LaLuCO (R3m), neutral vacant lutetium site (VLu), calculated in a cell of 28 atoms by DFT-PBEsol => total spin moment m_s of the cell 3 Bohr magnetons, maximum atom-resolved spin moment 0.273 Bohr magnetons
In₃AsSb₂(112̄0) (P3m1), thickness t = 4.5 Å by DFT-PBE => ionization potential (IP) 4.77 eV
ordered Mg₀.₅Cd₀.₅Te (R3m), neutral vacant tellurium site (VTe) (next to 3 Cd and 1 Mg), calculated in a cell of 28 atoms by HSE06@PBE => calculated largest gap near E_F 2.054 eV, calculated energy gap between occupied and unoccupied states 2.054 eV
Fe₂CoNi(110) (P4/mmm), thickness t = 3.4 Å by MACE-MPA-0 (machine-learned potential) => surface energy per unit area 2.13 J m-2
PbSb2O3S3 (Cm) by DFT-PBEsol => directionally averaged hole effective mass (harmonic mean) 1.161 m0
wurtzite indium(III) nitride, neutral vacant nitrogen site (VN), calculated in a cell of 36 atoms by DFT-PBE => average displacement of first-nearest-neighbor atoms away from the defect site -0.036 angstrom, max. displacement of host atoms 0.042 angstrom
NiAl₃ (nickel trialuminide) (R3̄m), (112̄0) slab, thickness t = 4.2 Å by DFT-PBEsol => electronic density of states near the Fermi level (within about 0.2 eV) 0.650 states/eV per atom
RbAu₄In₆ (P6̄m2), copper at the gold position (CuAu) (9-fold site), 12.5% Cu doping by DFT-r2SCAN => electronic density of states near the Fermi level (within about 0.4 eV) 0.317 states/eV per atom
AlBSbAs (Pm) by MACE-MPA-0 (machine-learned potential) => bulk modulus B 75 GPa
C38-type manganese aluminum germanide(100), thickness t = 9.6 Å by DFT-PBEsol => surface energy per unit area 1.63 J m-2
ordered Sn₀.₅Ge₀.₅(112̄0) (R3̄m), hydrogen-terminated film, 8.5 Å thick by DFT-PBE => ionization potential (IP) 4.38 eV
MgZrO₃ (magnesium zirconate) (R3c), (112̄0) slab, thickness t = 8.0 Å by DFT-PBE => surface energy per unit area 1.42 J m-2